LuPdSn (F-43m) by r²SCAN → density 9.60 g/cm³, energy above competing phases 31 meV/atom, cohesive energy 4.79 eV/atom, states at Fermi level 0.86 per eV per atom
HfPtGa (F-43m) by r²SCAN → density 12.51 g/cm³, energy above competing phases 143 meV/atom, cohesive energy 5.86 eV/atom, states at Fermi level 1.54 per eV per atom
spinel CuCr2Se4 by r2SCAN+rVV10 → density 5.83 g/cm³, energy above competing phases -52 meV/atom, cohesive energy 3.91 eV/atom, states at Fermi level 0.33 per eV per atom; vs experimental value: density 5.818 g/cm³ (spinel, ceramic, X-ray density)
BaGe2Te2 (P-3m1) by r2SCAN+rVV10 → density 4.99 g/cm³, cohesive energy 3.66 eV/atom, states at Fermi level 0.154 per eV per atom
Sr3FeO5 (strontium iron oxide) (P-1) by r2SCAN+U → density 4.93 g/cm³
Re3As7 (Im-3m) by r²SCAN → density 10.58 g/cm³, energy above competing phases 29 meV/atom, cohesive energy 4.35 eV/atom, states at Fermi level 0.59 per eV per atom
cubic double perovskite Ba2CaMoO6 by GGA-PBE → density 5.58 g/cm³, energy above competing phases -47 meV/atom, cohesive energy 5.76 eV/atom
Rh2In11 (Pm) by r²SCAN → density 7.31 g/cm³, cohesive energy 3.07 eV/atom, states at Fermi level 0.293 per eV per atom